Computed values

rhombohedral Na₂LiPuI₆ (R3, #146) by r2SCAN+rVV10 -> μ_Pu 4.92 μ_B
rhombohedral Mn₃PtO₈ (R3̄m, #166) by r2SCAN+U+rVV10 -> μ_Mn 2.75 μ_B
trigonal Rb₂CeCrO₄ (P3̄m1, #164) by r2SCAN+U -> μ_Ce 0.85 μ_B, μ_Cr 2.74 μ_B
orthorhombic Mg₁₄CoNi (Amm2, #38) by DFT (r2SCAN) -> μ_Co 1.77 μ_B, μ_Ni 0.10 μ_B